DFT results

According to r2SCAN meta-GGA, Mg at the [1-210](20-21) STGB in hcp Ru (tilt axis [1-210], boundary plane (20-21)) (substituting for Ru 1.3 Å from the boundary plane, one solute atom per 0.72 nm²) (remark: this method missed its lab check) has a segregation energy ΔE_seg from a bulk Ru substitutional site (negative if bound) of -0.46 eV.

At the r2SCAN + T-matrix and Boltzmann transport level, Cl on O's site in alpha-Ga2O3 (space group R-3c) (charge +1, no free-carrier scattering, 1e20 defects/cm³, averaged over directions) (remark: this method missed its lab check on dopants that give free carriers; the defect's scattering is probably a little low) shows a κ_lat at 300 K with boundary scattering (L = 20 nm) of 5.50 W/(m K), a κ_lat at 300 K with boundary scattering (L = 100 nm) of 8.39 W/(m K) and a κ_lat at 300 K with boundary scattering (L = 1000 nm) of 12.4 W/(m K).

At the ωB97X-D3(BJ) level, gaseous Ga(OH)(Me-amd)2 (name: bis(N,N'-dimethylacetamidinato)(hydroxo)gallium) shows a zero-point vibrational energy of 7.547 eV.

According to HSE06 hybrid DFT, the Mg-Al pair (Mg_{In}–Al_{In}) in c-In2O3 (charge 0, spin 1/2, on the In site with 6 O at a mean 2.18 Å and the In site with 6 O at a mean 2.19 Å, about C1 symmetry, nucleus: Al with 6 O at 1.92 to 2.02 Å, part of the defect, 1.97 Å from the atom with the most spin) (remark: a lower, rearranged state exists; the isotropic part lacks core polarization) has an aluminum-27 A-tensor principal value closest to zero of -20.0 MHz, a ²⁷Al principal hyperfine constant Aii (middle in magnitude) of -22.5 MHz and a principal ²⁷Al hyperfine coupling of largest magnitude of -22.6 MHz.

According to r2SCAN meta-GGA, interstitial Ti at the 90° Shockley partial in Ge (space group Fd-3m) (Burgers vector 1/6⟨112⟩, line along ⟨110⟩, glide plane (111), core structure: glide set, with the double-period reconstruction, one defect per 16.1 Å of line) has a nearest-neighbor distance of Ti at the dislocation core, charge state 0 of 2.45 Å, a net atomic charge of Ti at the dislocation core from Löwdin population analysis, charge state 0 of 0.65 e, a core-centre distance of the minimum-energy site, charge 0 of 1.7 Å and a percentage excess in Voronoi volume, in the pristine core, at its preferred site in charge state 0 of -0.8 %.

According to DFT (PBEsol), the band of the C-H stretch of CH3 bonded to Si (the lower in wavenumber of 2 such; one mode per cell) at the reacting site after the step SiMe3(NMe2) → SiMe3* + NMe2* on pristine β-Si3N4(0001) (1.5 nm² cell) (remark: such values missed their lab check in r2SCAN+rVV10; the product may have lower forms) has a vibrational frequency in the harmonic approximation of 2932 1/cm.

At the rev-vdW-DF2 level, an ordered monolayer of the phosphonic acid C6H7O3P (R-PO(OH)2 → RPO3H* + ½ H2, R = phenyl) on bare WC(0001), ending in W (4.55 molecules per nm², 2 per cell) (remark: not checked against measurements) shows a reaction energy per molecule relative to the uncoated surface and gas-phase molecules (negative = favorable) of -3.35 eV, a reaction energy per unit area relative to the uncoated surface and gas-phase molecules (negative = favorable) of -15.2 eV/nm² and a substrate work function before coating of 5.12 eV.

At the r2SCAN-D4/SMD//B3LYP-D4 level, Al-O bond scission by aqueous OH⁻ in Al(OH)2(H2O)-OSi(OH)3 (a model cluster for Al silicate) (3 further explicit waters, etchant at 1 mol/L, hydrolysis) (remark: this method missed its lab check; includes the metal's uptake of water; the metal may hold too few waters; forms with a further bridge, which can be much lower, were left out) shows a ΔG of the reactant complex vs. separated reactants (25 °C) of -79.9 kJ mol⁻¹, an activation free energy ΔG‡ for breaking the Al-O bond at 25 °C (referenced to infinitely separated reactants) of -25.9 kJ mol⁻¹ and a product-complex free energy at 25 °C, referenced to the free reactants of -64.5 kJ mol⁻¹.

According to DD-r2SCAN, Mg on Si's site next to P on Si's site in 4H-SiC (space group P63mc) (in its lowest form at each charge) (remark: not checked against measurements) has a min eig(Pij), elastic dipole tensor, q = +1, EF − E_VBM = 0 (positive for expansion) of 3.0 eV, a middle of the three eigenvalues of the elastic dipole P, charge state q = +1, Fermi level pinned at the VBM, P > 0 for expansion of 6.3 eV and a largest eigenvalue of the defect force-dipole tensor at charge +1, with the Fermi level at the valence band edge (positive when the defect expands the lattice) of 11.4 eV.

At the rev-vdW-DF2 level, an ordered monolayer of the thiol C6H5F9S (R-SH → RS* + ½ H2, R = 1H,1H,2H,2H-perfluorohexyl) on bare NiAl(110) surface (2.89 molecules per nm², 1 per cell) (remark: not checked against measurements) shows a reaction energy per molecule relative to the uncoated surface and gas-phase molecules (negative = favorable) of -1.55 eV, a reaction energy per unit area relative to the uncoated surface and gas-phase molecules (negative = favorable) of -4.5 eV/nm² and a substrate work function before coating of 4.91 eV.

At the DD-r2SCAN level, As replacing O (As_{O}) in monoclinic O2Zr (on the O site with 3 Zr neighbours at a mean 2.09 Å, net spin 0 μB at charge +3 and 1 μB at charge +2, in a metastable form at charge +3) (remark: it has rearranged away from the named sites; one charge is never the lowest (negative U); such values missed their lab check) shows a reorganisation energy λ for q = +3, starting at the q = +2 equilibrium geometry of 1.69 eV, a Huang–Rhys factor S for relaxation in charge state +3 from the geometry of charge state +2 of 34, a ħΩ (charge +3, +3/+2 configuration coordinate) of 47 meV, a reorganisation energy λ for q = +2, starting at the q = +3 equilibrium geometry of 1.47 eV, a Huang–Rhys factor S for relaxation in charge state +2 from the geometry of charge state +3 of 53 and a ħΩ (charge +2, +3/+2 configuration coordinate) of 24 meV.

According to ωB97X-D3(BJ), the precursor complex for gas-phase protolysis, RuOF4 + HN(CH3)2 → RuO(N(CH3)2)F3 + HF (singlet) has an entropy change from the isolated reactants at 298 K and 1 bar of -169.9 J/(mol K) and a Hirshfeld fragment charge (first reactant) of -0.33 e.